crystal  space group  functional  result
Co3B  Pnma  r2SCAN meta-GGA  magnetic anisotropy field μ₀H_K calculated self-consistently with r²SCAN 1.9 T; κ (magnetic hardness, r2SCAN, self-consistent) 0.83; theoretical maximum BH product from self-consistent r2SCAN calculations 354 kJ/m³; r²SCAN-calculated μ_0M_s 1.33 T
AgTiF6  C2  r2SCAN+U  formation energy per atom -2.65 eV per atom